Computed values

DFT-r2SCAN run on monoclinic Cu2GeS3 (Cc) (remark: doubtful: it includes the strain energy of another functional's geometry) finished: energy of formation = -0.43 eV/atom; vs measured: formation enthalpy -226 kJ/mol (298 K, EMF)
DFT-PBE run on Co2NiSi6 (P-3m1, #164), (10-10) face, 6.5-Å-thick slab finished: work function = 4.80 eV